Task: estimate the r2SCAN result for Nb2V3Fe (R-3m).
Answer: lattice constant a 5.027 Å, lattice constant c 11.90 Å, density 7.541 g/cm³, mean distance to the nearest neighbour 2.593 Å, shortest distance from V to its first shell of neighbours 2.458 Å and longest distance from V to its first shell of neighbours 2.514 Å

Task: estimate the HSE06+D3 result for In2Al2STe3 (P3m1) (+1% biaxial strain in the (0001) plane).
Answer: lattice constant a 4.126 Å, lattice constant c 17.38 Å, density 4.528 g/cm³, mean distance to the nearest neighbour 2.654 Å, shortest distance from S to its first shell of neighbours 2.585 Å and longest distance from S to its first shell of neighbours 2.585 Å

Q: What does r²SCAN+D3(BJ) give for Se (No. 12) (remark: doubtful)?
A: The lattice constant a is 5.238 Å and the lattice constant c is 4.075 Å.

Q: What does r²SCAN+D3(BJ) give for Nb2CSe2 (No. 166) (-1% biaxial strain in the (0001) plane)?
A: The lattice constant a is 3.287 Å, the lattice constant c is 27.30 Å, the density is 6.937 g/cm³, the mean distance to the nearest neighbour is 2.382 Å, the shortest distance from Se to its first shell of neighbours is 2.611 Å and the longest distance from Se to its first shell of neighbours is 2.611 Å.

Q: What does PBEsol give for Ni4Pt4Cu (No. 139) (-1.5% biaxial strain in the (110) plane)?
A: The lattice constant a is 7.933 Å, the lattice constant c is 3.614 Å, the density is 15.76 g/cm³, the mean distance to the nearest neighbour is 2.546 Å, the shortest distance from Cu to its first shell of neighbours is 2.570 Å and the longest distance from Cu to its first shell of neighbours is 2.718 Å.

Task: estimate the r2SCAN result for Ir3CuAl6 (No. 156) (+1% biaxial strain in the (0001) plane).
Answer: lattice constant a 4.205 Å, lattice constant c 10.18 Å, density 8.541 g/cm³, mean distance to the nearest neighbour 2.491 Å, shortest distance from Al to its first shell of neighbours 2.428 Å and longest distance from Al to its first shell of neighbours 3.188 Å

Q: What does HSE06+D3 give for InSb3S2Te4 (No. 6) (-2% biaxial strain in the (001) plane)?
A: The lattice constant a is 7.054 Å, the lattice constant b is 4.039 Å, the lattice constant c is 10.66 Å, the density is 5.907 g/cm³, the mean distance to the nearest neighbour is 2.730 Å and the shortest distance from In to its first shell of neighbours is 2.530 Å.

Q: What does PBE+U give for CoTi2VO6 (No. 146)?
A: The lattice constant a is 5.123 Å and the lattice constant c is 14.21 Å.